DFT results

AlN(10-10) with all outermost Al and N atoms singly capped by F and H respectively, etch step *NH + HBr(g) → Br (on 1 Al) + *NH-H (HBr splitting its H-Br bond), 0.93 nm² surface cell; r²SCAN+rVV10 (remark: charges from the smooth valence density); Bader charge of the reacting Al atom at the transition state 2.44 e; Bader charge of the reacting N atom at the transition state -1.93 e; Bader charge of the reacting Br atom at the transition state -0.61 e; Bader charge of the reacting H atom at the transition state 0.41 e
Si(CH3)3(OH) adsorbed on the Mo (110) facet; optB88-vdW//rev-vdW-DF2 (remark: the same calculation in rev-vdW-DF2 missed its lab check); adsorption energy (negative if bound) -1.09 eV; formation energy (against CH4(g), SiH4(g), H2O(g) and H2(g)) -1.30 eV
amorphous indium gallium zinc oxide with an atomic ratio of In:Ga:Zn = 3:2:1, O atom (bonded to 2 In and 1 Ga; 3.05 Å from the defect) at an O vacancy (charge 0; the missing O was bonded to 3 In and 1 Ga; nearest metals Ga at 1.4 Å, In at 1.8 Å, In at 2.3 Å, In at 2.9 Å and Ga at 3.7 Å); LAK on r²SCAN geometries (remark: such values missed their lab check; a learned potential made the glass; the structure isn't a minimum in HSE06); quadrupole coupling C_Q of ¹⁷O 4.04 MHz
amorphous Ga-Zn-O with Ga:Zn = 5:1, O atom (neighbours Ga at 1.80 Å (which has 3 O), Ga at 1.82 Å (4 O), Zn at 2.08 Å (5 O); 3.03 Å from the defect) at an O vacancy (charge +1; the missing O was bonded to 2 Ga and 1 Zn; nearest metals Ga at 1.9 Å, Ga at 1.9 Å, Zn at 2.6 Å, Ga at 3.1 Å and Ga at 3.3 Å); HSE06 on r²SCAN geometries (remark: not checked against measurements; a learned potential made the glass; this form is never the stable one in HSE06); isotropic ¹⁷O hyperfine coupling -10.8 MHz; principal ¹⁷O hyperfine value (smallest in size) 1.5 MHz; principal ¹⁷O hyperfine value (middle in size) 2.0 MHz; principal ¹⁷O hyperfine value (largest in size) -35.8 MHz